- NbW3S3Se5 (P3m1), neutral Nb antisite on the W site (site 3 of 3), 36-atom cell, from the pure elements: LDA (remark: doubtful: it includes the strain energy of another functional's geometry) formation energy -0.85 eV